Calculated properties

[DD-RSH-CAM] fresnoite (Ba2O8Si2Ti), V_Ba defect (remark: further charges may be stable): ε(2-/0) − E_v = 2.90 eV, E_c − ε(2-/0) = 5.49 eV
[DFT-r2SCAN] Ti0.625V0.375O2 in Pbca, random alloy: mean separation between nearest-neighbor titanium and oxygen atoms = 1.96 Å, mean separation between nearest-neighbor vanadium and oxygen atoms = 1.94 Å
[r²SCAN+rVV10] trigonal AsGeTe3 in P-31m, (10-13) face, terminated by Te over Te, a half layer of Ge, Te, As, Te and Te: average surface stress (f_xx + f_yy)/2 (positive in tension) = 0.1 N/m
[DFT-r2SCAN] LaRh3B in Pm-3m, (111) surface, ending in half a plane of B over LaRh3: vacuum work function = 3.98 eV
[DFT-r2SCAN] Co2Mn0.75Nb0.25Ga in Fm-3m, randomly mixed alloy: heat of mixing = -4.0 meV per atom, regular-solution interaction parameter = -0.086 eV per shared site, net spin magnetic moment per atom = 0.92 Bohr magnetons per atom, theoretical density = 8.83 g/cc, relative volume of mixing ΔV_mix/V_Vegard = 0.3 %
[r²SCAN+rVV10] chalcopyrite CdGeAs2 in I-42d, (001) surface, ending in half a plane of As over CdGe: average surface stress (f_xx + f_yy)/2 (positive in tension) = 1.1 N/m
[DFT-r2SCAN] Ag2HgSiSe2S2 in C2, (100) surface, ending in half a plane of Ag over Se: average surface stress (f_xx + f_yy)/2 (positive in tension) = 0.0 N/m
[DFT-HSE06] monoclinic HfO2 in P2_1/c, nearest-neighbor Ca_Hf–W_Hf pair (remark: the host may rearrange around Ca_Hf–W_Hf(+3); the host may rearrange around Ca_Hf–W_Hf(+2)): ε(2+/3+) − E_v = 0.22 eV, E_c − ε(2+/3+) = 5.47 eV